We ran r2SCAN+U on RbCoVO4 (space group P63) and found that its ρ is 3.55 g/cm³ and its formation energy with respect to competing phases is -4 meV atom⁻¹.